cubic germanium tetrabromide (#215), carriers: electrons by a thermal average over PBEsol's bands (fitted to HSE06's) -> m*_cond (electrons, HSE06 bands) 0.513 m_e
wurtzite AlP (P63mc), carriers: electrons by a thermal average over PBEsol's bands (fitted to HSE06's) -> m*_cond (electrons, HSE06 bands) 0.324 m_e
rhombohedral SrSnN₂ (#166), carriers: electrons by a thermal average over PBEsol's bands (fitted to HSE06's) -> m*_cond (electrons, HSE06 bands) 0.186 m_e
rhombohedral InGaO₃ (#161), carriers: electrons by a thermal average over PBEsol's bands (fitted to HSE06's) -> m*_cond (electrons, HSE06 bands) 0.233 m_e